Calculated properties

interstitial oxygen near the interface between amorphous SiO<sub>2</sub> and amorphous InGaZnO<sub>4</sub> in model 2, 6.3 Å into the amorphous InGaZnO4 from interface 2, bonded to 1 Ga + 1 In + 1 Zn at charge +2, bonded to 1 Ga + 1 In + 1 Zn at charge -2 by HSE06 (remark: one site in one model; the defect moves or rebonds away from this site; this method missed its lab check; includes rebonding) => vertical trap level E<sub>T</sub> − E<sub>V</sub>(a-InGaZnO<sub>4</sub>) for charge +1 → 0 3.23 eV, energy gained by relaxing the defect in charge state 0 from the geometry of charge state +1 2.17 eV, ΔQ (+1/0) 14.6 amu^½ Å
In on Hf's site near the interface of amorphous HfO2 on amorphous InGaZnO4, 2.1 Å into the amorphous HfO2 from interface 1, at a site bonded to 7 O by HSE06 (remark: one site in one model; a metastable level; this method missed its lab check) => vertical trap level E<sub>T</sub> − E<sub>V</sub>(a-InGaZnO<sub>4</sub>) for charge 0 → -1 2.84 eV, energy gained by relaxing the defect in charge state -1 from the geometry of charge state 0 1.53 eV, vertical trap level E<sub>T</sub> − E<sub>V</sub>(a-InGaZnO<sub>4</sub>) for charge -1 → 0 0.36 eV, energy gained by relaxing the defect in charge state 0 from the geometry of charge state -1 0.96 eV, ΔQ (0/-1) 6.3 amu^½ Å
Zn_Al near the a-Al<sub>2</sub>O<sub>3</sub>/a-InGaZnO<sub>4</sub> interface, layer: amorphous Al<sub>2</sub>O<sub>3</sub>, distance from interface 1: 0.9 Å, bonded atoms: 4 O by HSE06 (remark: one site in one model; a metastable level; the glass itself may hold the carrier; includes a wider rearrangement of the stack; not converged with the cell's size; this method missed its lab check; includes rebonding) => vertical trap level E<sub>T</sub> − E<sub>V</sub>(a-InGaZnO<sub>4</sub>) for charge 0 → -1 3.00 eV, energy gained by relaxing the defect in charge state -1 from the geometry of charge state 0 2.04 eV, ΔQ (0/-1) 11.4 amu^½ Å